When Ti16N15 (space group P4/mmm) is calculated with r²SCAN, the bulk modulus is 277 GPa. When ThC (space group P63/mmc) is calculated with r²SCAN, the bulk modulus is 134 GPa. Measurements on ThC (Fm-3m) find a bulk modulus of 109 GPa. When Al2AuPtPdHf3Sb (space group P3m1) is calculated with r²SCANh, the computed band gap is 0.84 eV. We ran r²SCAN on Hf4Y3N8 (space group R-3m) and found that its volume is 13.0 Å³ per atom. When MoCa3O6 (space group P2_1/c) is calculated with r²SCAN, the density is 4.06 g/cm³, the energy above competing phases is 8 meV/atom and the cohesive energy is 5.83 eV/atom. We ran the study of doping limits (r²SCAN+rVV10, against HSE06's band edges) on Ge2O3 (space group R-3) and found that its p-type doping limit above the valence-band top is 0.06 eV and its n-type doping limit below the conduction-band bottom is 1.28 eV. When Ni3ZrP3 (001) (space group I4/mmm) is calculated with r²SCAN (remark: on (001), next to P), the energy of H2S's fragments side by side in r2SCAN is -1.06 eV. When Au4Pd4NiTa (space group C2/m) is calculated with r²SCAN, the volume is 15.7 Å³ per atom. We ran HSE06 on Sr2Li2IF5 (space group P4/nmm) and found that its computed band gap is 5.25 eV. We ran r²SCAN on ZrHf5S8 (space group Pm) and found that its shear modulus is 68 GPa and its Young's modulus is 167 GPa. When a hydrogen interstitial defect in Mo3N2 (space group R-3m) is calculated with r²SCAN (remark: in a cell of 15 atoms), the binding energy of one added H atom is 0.22 eV and the volume that one added H atom takes up is 1.1 Å³. When α-divanadium pentoxide (space group Pmmn) is calculated with r²SCAN+U+rVV10, the density is 3.49 g/cm³ and the energy above competing phases is 12 meV/atom. In the lab, it shows a density of 3.4 g/cm³ (given as relative density).